First-principles data

According to GGA-PBEsol, tetragonal ScAu₅Si (P4/mmm, no. 123) has a lowest ω_opt(Γ) (< 0 if imaginary) of 55.88 1/cm, a phonon-induced electrical resistivity parallel to the basal plane at 300 K of 16.31 μΩ·cm, a c-axis electron-phonon resistivity at 300 K of 17.88 μΩ·cm, an electron-phonon coupling parameter of 0.484 and an electron mean free path (EMFP) at 300 K of 6.628 nm.